| Compound | Case | Method | Remark | Result |
|---|---|---|---|---|
| amorphous indium gallium oxide with an atomic In:Ga ratio of 1:2 | O atom (bonded to 1 In and 2 Ga at 1.87 to 2.15 Å), defect-free, melt-quenched sample 5 | HSE06 on r²SCAN geometries | such values missed their lab check; a learned potential made the glass | ¹⁷O C_Q 5.66 MHz |
| amorphous gallium zinc oxide with an atomic Ga:Zn ratio of 1:5 | O atom (bonded to 1 Ga and 3 Zn; 2.48 Å from the defect) at interstitial H (charge -1; as H on metal; nearest metals Zn at 1.5 Å, Zn at 2.0 Å, Zn at 2.7 Å, Zn at 2.8 Å and Zn at 3.0 Å) | LAK on r²SCAN geometries | such values missed their lab check; a learned potential made the glass; usually not the lowest form at this charge | ¹⁷O C_Q 0.99 MHz |
| amorphous In-Ga-Zn oxide (In:Ga:Zn = 2:1:2) | O atom (bonded to 1 Ga and 3 Zn; 2.85 Å from the defect) at an O vacancy (charge +2; the missing O was bonded to 1 In, 1 Ga and 1 Zn; nearest metals Ga at 1.9 Å, Zn at 2.0 Å, In at 2.6 Å, Ga at 3.3 Å and Ga at 3.3 Å) | r2SCAN | such values missed their lab check; a learned potential made the glass; includes a lasting rearrangement of the glass | ¹⁷O C_Q 3.14 MHz; EFG tensor asymmetry 0.80 |
| amorphous In-Ga-Zn-O (In:Ga:Zn = 1:4:1) | O atom (bonded to 2 In and 1 Ga; 3.44 Å from the defect) at interstitial H (charge +1; as a hydroxyl; nearest metals Ga at 2.3 Å, In at 2.5 Å, In at 2.5 Å, Ga at 2.6 Å and Ga at 2.8 Å) | LAK on r²SCAN geometries | such values missed their lab check; a learned potential made the glass | ¹⁷O C_Q 4.97 MHz |
| amorphous In-Ga-Zn-O (In:Ga:Zn = 2:3:1) | O atom (bonded to 1 In and 2 Ga; 3.64 Å from the defect) at an O vacancy (charge 0; the missing O was bonded to 1 In and 2 Ga; nearest metals Ga at 1.6 Å, Ga at 1.6 Å, In at 2.3 Å, Ga at 3.5 Å and Ga at 3.8 Å) | LAK on r²SCAN geometries | such values missed their lab check; a learned potential made the glass | ¹⁷O C_Q 3.11 MHz |
| amorphous In-Ga-Zn-O (In:Ga:Zn = 1:2:1) | O atom (bonded to 1 In, 1 Ga and 1 Zn; 3.87 Å from the defect) at an O vacancy with one H 2.4 Å away (charge -1; as H on metal; the missing O was bonded to 3 Ga; the metals nearest to the vacant site are Ga at 1.4 Å, Zn at 2.0 Å, Ga at 2.3 Å, Zn at 3.0 Å and Ga at 3.2 Å) | HSE06 on r²SCAN geometries | such values missed their lab check; a learned potential made the glass; metals trap two of the electrons, and in HSE06 such forms are almost never as stable as charge +1 | ¹⁷O C_Q 6.23 MHz |
| amorphous indium gallium oxide with an atomic In:Ga ratio of 3:1 | O atom (bonded to 3 In and 1 Ga at 2.02 to 2.64 Å), defect-free, melt-quenched sample 5 | r2SCAN | such values missed their lab check; a learned potential made the glass | ¹⁷O C_Q 2.63 MHz; EFG tensor asymmetry 0.71 |
| amorphous indium gallium oxide with an atomic In:Ga ratio of 2:1 | O atom (bonded to 3 In; 3.77 Å from the defect) at an O vacancy (charge 0; the missing O was bonded to 3 In and 1 Ga; nearest metals In at 2.0 Å, In at 2.1 Å, In at 2.1 Å, Ga at 2.3 Å and Ga at 4.0 Å) | LAK on r²SCAN geometries | such values missed their lab check; a learned potential made the glass; it may ionize in a larger cell | ¹⁷O C_Q -5.12 MHz |